[r²SCAN] ordered Si0.5Sn0.25Ge0.25 (P4/mmm, #123) (remark: doubtful): density of states within about 0.2 eV of the Fermi level = 0.489 states/eV per atom, mean Fermi velocity = 10.98 10⁵ m/s
[AM05] (110) MgLiSn surface (F-43m, #216), d_slab = 6.7 Å: density of states within about 0.2 eV of the Fermi level = 0.687 states/eV per atom